{"compound": "thermal atomic layer deposition of RhSi on Si-terminated MnP-type RhSi(011) (b < a < c) using Rh(acac)3 followed by Si₂H₆", "system": "doses: 10 Pa for 2 s then 100 Pa for 10 s, with 5 s purges, acac: acetylacetonate", "method": "a mean-field microkinetic model on r2SCAN+rVV10//rev-vdW-DF2 (worse than guessing on published processes)", "remark": "this model missed its lab check; growth from the precursor alone may be false; the model has no sink for the precursor's carbon, so any that stays limits growth; self-limited growth, with solid SiO2 favoured", "net growth per cycle of rhodium at a deposition temperature of 400 °C [atoms/nm²]": 0.34, "net growth per cycle of silicon at a deposition temperature of 400 °C [atoms/nm²]": 0.46}